DFT results

r2SCAN+rVV10 predicts that a short-circuited TiN(111)/Hf0.5Zr0.5O2(001)/TiN(111) capacitor with a polar Pca2_1 film and Ti-terminated electrodes (8 cation planes thick, ordered alloy, rock-salt TiN strained to fit the film, abrupt single-domain model, polarization counted from cubic fluorite, with La in place of all the outermost cations and 1/2 O removed for each outermost cation at its top interface, polarized toward the top interface, at the interface that the polarization points away from) (remark: not checked against measurements) has a distance between the film's outermost cation plane and the first electrode plane of 2.78 Å, a Δz_buckling (first electrode layer) of 0.16 Å, a Bader charge per unit area of the electrode half nearer the interface of 6.13 e/nm², a mean Bader charge q_Bader of the film's outermost O of -1.40 e and a maximum O–cation rumpling at the film's termination (positive for O outward) of 1.67 Å.

r2SCAN+rVV10 predicts that ferroelectric orthorhombic (Pca2_1) Hf0.5Zr0.5O2(111) sandwiched between short-circuited Pt(111) electrodes (6 cation planes thick, ordered alloy, fcc Pt strained to fit the film, abrupt single-domain model, polarization counted from cubic fluorite, with 1 O added for each outermost cation at its top interface, polarized away from the top interface, at the interface that the polarization points away from) (remark: not checked against measurements; an electrode reconstructed) has a distance between the film's outermost cation plane and the first electrode plane of 3.60 Å, a Δz_buckling (first electrode layer) of 1.94 Å, a Bader charge per unit area of the electrode half nearer the interface of 7.17 e/nm², a mean Bader charge q_Bader of the film's outermost O of -1.02 e and a maximum O–cation rumpling at the film's termination (positive for O outward) of 2.92 Å.

r2SCAN+rVV10 gives a shorted capacitor of wurtzite AlN (0001) between Pt(111) electrodes (8 cation planes thick, fcc Pt strained to fit the film, abrupt single-domain model, with 1 N added for each outermost cation at its top interface, polarized away from the top interface, at the interface that the polarization points toward) (remark: not checked against measurements; an electrode reconstructed) a distance between the film's outermost cation plane and the first electrode plane of 2.36 Å, a Δz_buckling (first electrode layer) of 0.11 Å, a Bader charge per unit area of the electrode half nearer the interface of -6.76 e/nm², a mean Bader charge q_Bader of the film's outermost N of -2.35 e and a maximum N–cation rumpling at the film's termination (positive for N outward) of -0.61 Å.